Calculated properties

crystal  symmetry  system  theory  result
perovskite ScPrO₃  -  at 300 K  DFT (r2SCAN)  50% quantile of the κ_L-weighted phonon frequency distribution 57 cm^-1; 90% quantile of the κ_L-weighted phonon frequency distribution 230 cm^-1
Sr3IrO6  R-3  at 300 K  DFT (r2SCAN)  cubic-to-harmonic force ratio in percent at classical thermal displacements 16; percentage contribution of four-phonon processes to the scattering of heat-carrying phonons 3; Wigner coherence term as a percentage of total κ_L 5